DFT results

Compound; Case; Theory; Remark; Result
CH3CH(CH3)CHC(CH3)CH3 adsorbed on Ru(0001); -; r2SCAN+rVV10//rev-vdW-DF2; the same calculation in rev-vdW-DF2 missed its lab check on binding energies; "harmonic free energy of adsorption at 10 Pa and 200 °C -0.35 eV; harmonic free energy of adsorption at 10 Pa and 300 °C -0.04 eV; harmonic free energy of adsorption at 10 Pa and 400 °C 0.26 eV"
Ce-doped polar orthorhombic Hf0.5Zr0.5O2 (Pca2₁) with Ce on 6.25% of cation sites; (001) epitaxial film, biaxial strain of +2%, alloy modelled by one Hf15Zr15Ce2O64 SQS, spatially uniform switching by oxygen transit through the metal planes, via Pbcm; PBEsol; "the same calculation in r2SCAN+rVV10 missed its lab check; real films switch at far lower fields"; "intrinsic coercive field from the maximum slope of the switching path, forward 15.0 MV/cm; Ec,int from the path's maximum slope, backward direction 15.0 MV/cm"